According to DFT-PBEsol, Si₄CSn₃ [No. 8] has a mean shortest distance from Sn to any other atom of 2.572 Å.